Calculated properties

Task: estimate the HSE06 result for AlSiCN (Pmc2$_{1}$, No. 26).
Answer: calculated band gap E$_{g}$ 3.76 eV

Task: estimate the HSE06 result for AgCuIn$_{2}$Te$_{4}$ (I-42m, No. 121).
Answer: calculated band gap E$_{g}$ 0.72 eV

Q: What does DD-RSH-CAM with spin-orbit coupling give for Ge$_{2}$As$_{2}$Se$_{5}$ (P-3m1, No. 164)?
A: The calculated band gap E$_{g}$ is 0.46 eV.

Q: What does HSE06 give for SrTiTeO6 (P-31c)?
A: The calculated band gap E$_{g}$ is 4.38 eV.

Q: What does HSE06 give for Sr$_{4}$RhO$_{6}$ (R-3c, No. 167)?
A: The calculated band gap E$_{g}$ is 1.47 eV.

Q: What does DD-r²SCANH with spin-orbit coupling give for ordered PtSe$_{0.25}$S$_{0.75}$ (P-4m2, No. 115)?
A: The calculated band gap E$_{g}$ is 1.06 eV.

Task: estimate the DD-RSH-CAM with spin-orbit coupling result for BaCdO$_{2}$ (Pnma, No. 62).
Answer: calculated band gap E$_{g}$ 3.17 eV

Task: estimate the DD-RSH-CAM with spin-orbit coupling result for m-hafnium oxide.
Answer: calculated band gap E$_{g}$ 6.77 eV
In experiments on it, the band gap is 6.0 eV (monoclinic, approximate).